Computed values

When W2FeB2 (P4/mbm) is calculated with PBEsol with spin-orbit coupling, self-consistent, the magnetic anisotropy constant K (PBEsol, self-consistent) is -3.06 MJ/m³ and the E_MCA per magnetic atom (self-consistent PBEsol+SOC) is -1.005 meV.